crystal, space group, method, energy of formation [eV per atom]
CuInW2O8, C2/c, DFT-PBE, -1.83
Zr2S2SeTe, Pm, PBE+D3(BJ), -1.38